First-principles data

barium strontium silicide (BaSrSi₃) [Amm2] by HSE12s (remark: doubtful: it includes the strain energy of another functional's geometry) → mixing energy relative to Sr₂Si₃ and Ba₂Si₃ in the Cmcm structure 10.95 meV/atom